{"compound": "GaIn3Au2Ca2", "space_group": "Cm, #8", "method": "DFT-r2SCAN", "electrons per atom (filled shells, Au 5d)": 9.6, "band centre from the Fermi level (filled shells, Au 5d) [eV]": -5.15, "electrons per atom (filled shells, In 5s)": 1.3, "band centre from the Fermi level (filled shells, In 5s) [eV]": -5.77, "electrons per atom (filled shells, In 5p)": 2.5, "band centre from the Fermi level (filled shells, In 5p) [eV]": -2.91}
{"compound": "NbTaLi2S4", "space_group": "P-6m2, #187", "method": "DFT-r2SCAN", "electron density of states mass [m_e]": 2.0, "effective density of conduction states at 300 K [per cm³]": 7.1e+19, "distance to the next conduction band [eV]": 0.51, "hole mass [m_e]": 0.60, "hole density of states mass [m_e]": 0.59, "effective density of valence states at 300 K [per cm³]": 1.1e+19}
{"compound": "SnY5Si2", "space_group": "I4/mcm, #140", "method": "DFT-r2SCAN", "net moment [μB per atom]": 0.00}
{"compound": "In3LaSr2", "space_group": "Cmmm, #65", "method": "DFT-r2SCAN", "absorption of a small sphere in water (400 to 700 nm) [μm²/μm³]": 22, "absorption of a small sphere in water (700 to 1350 nm) [μm²/μm³]": 6.0}